First-principles data

r²SCAN predicts that BaYPd2In4 (Amm2) has a ⟨V$_{Bader}$⟩(Ba) of 25.2 Å³, a ⟨V$_{Bader}$⟩(Y) of 18.3 Å³, a ⟨V$_{Bader}$⟩(Pd) of 24.0 Å³ and a ⟨V$_{Bader}$⟩(In) of 25.4 Å³.
r2SCAN+rVV10 gives C$_{18}$H$_{17}$N$_{3}$O (P2$_{1}$) a ⟨V$_{Bader}$⟩(C) of 10.0 Å³, a ⟨V$_{Bader}$⟩(H) of 6.3 Å³, a ⟨V$_{Bader}$⟩(O) of 16.8 Å³ and a ⟨V$_{Bader}$⟩(N) of 14.5 Å³.
r2SCAN+rVV10 predicts that C$_{12}$H$_{8}$CdN$_{2}$O$_{4}$S (P$\bar{4}$2$_{1}$m) has a ⟨V$_{Bader}$⟩(N) of 13.5 Å³, a ⟨V$_{Bader}$⟩(H) of 6.0 Å³, a ⟨V$_{Bader}$⟩(Cd) of 14.7 Å³, a ⟨V$_{Bader}$⟩(C) of 11.4 Å³, a ⟨V$_{Bader}$⟩(O) of 15.8 Å³ and a ⟨V$_{Bader}$⟩(S) of 3.5 Å³.
r²SCAN predicts that HfCu7Al5 (Imm2) has a ⟨V$_{Bader}$⟩(Hf) of 15.4 Å³, a ⟨V$_{Bader}$⟩(Cu) of 15.2 Å³ and a ⟨V$_{Bader}$⟩(Al) of 10.7 Å³.
r²SCAN predicts that AsCoTe (Pbca) has a ⟨V$_{Bader}$⟩(Co) of 11.8 Å³, a ⟨V$_{Bader}$⟩(As) of 18.8 Å³ and a ⟨V$_{Bader}$⟩(Te) of 23.9 Å³.
r²SCAN predicts that Cu$_{3}$FeNi$_{4}$ (I4/mmm) has a ⟨V$_{Bader}$⟩(Fe) of 10.2 Å³, a ⟨V$_{Bader}$⟩(Ni) of 11.2 Å³ and a ⟨V$_{Bader}$⟩(Cu) of 10.9 Å³.
r²SCAN predicts that CuHgSBr (Pbam) has a ⟨V$_{Bader}$⟩(Cu) of 15.1 Å³, a ⟨V$_{Bader}$⟩(Hg) of 24.0 Å³, a ⟨V$_{Bader}$⟩(S) of 23.1 Å³ and a ⟨V$_{Bader}$⟩(Br) of 32.5 Å³.
r2SCAN+U predicts that CsI$_{6}$NaNp (P$\bar{3}$1c) has a ⟨V$_{Bader}$⟩(Cs) of 41.9 Å³, a ⟨V$_{Bader}$⟩(Na) of 10.3 Å³, a ⟨V$_{Bader}$⟩(Np) of 21.4 Å³ and a ⟨V$_{Bader}$⟩(I) of 56.4 Å³.
r2SCAN+U gives Ag$_{2}$BiCuF$_{8}$ (P$\bar{1}$) a ⟨V$_{Bader}$⟩(Ag) of 17.0 Å³, a ⟨V$_{Bader}$⟩(Bi) of 16.2 Å³, a ⟨V$_{Bader}$⟩(Cu) of 11.3 Å³ and a ⟨V$_{Bader}$⟩(F) of 13.4 Å³.
r²SCAN predicts that SrCu3Au2 (P6/mmm) has a ⟨V$_{Bader}$⟩(Sr) of 18.1 Å³, a ⟨V$_{Bader}$⟩(Cu) of 15.5 Å³ and a ⟨V$_{Bader}$⟩(Au) of 21.7 Å³.
r²SCAN gives Pd2Zn (P-3m1) a ⟨V$_{Bader}$⟩(Pd) of 16.0 Å³ and a ⟨V$_{Bader}$⟩(Zn) of 11.2 Å³.
r²SCAN gives Ag$_{8}$CuF$_{6}$ (P$\bar{1}$) a ⟨V$_{Bader}$⟩(Ag) of 17.6 Å³, a ⟨V$_{Bader}$⟩(Cu) of 8.4 Å³ and a ⟨V$_{Bader}$⟩(F) of 11.1 Å³.